DFT results

According to GGA-PBEsol, monoclinic Nb₂TiPdSi₄ (space group Pm, monoclinic) has a mean density of states in a window of roughly ±0.2 eV centred on EF of 0.431 states/eV per atom.
At the optB88-vdW level, HfTaVTe6 (space group P3m1) shows a mean density of states in a window of roughly ±0.2 eV centred on EF of 0.613 states/eV per atom, an electron spin polarization in an energy window around EF of 35.78 % and a max. atomic spin moment ms of 1.550 μ_B.